DFT results

| Formula | Space group | System | Theory | Vacuum work function [eV] |
|---|---|---|---|---|
| Bi2Te3-type In2Te3 | R-3m | sheet, 1 layer | optB88-vdW | 5.52 |